Computed values

## Cr2Fe2C (P4/mmm), +2% uniaxial strain along [001]
MACE-MPA-0 (machine-learned potential) results
volume: 10.8 A^3/atom

## zinc-blende GaBi (F-43m), at 1 GPa
PET-OMAD-S (machine-learned potential) results
volume: 31.0 A^3/atom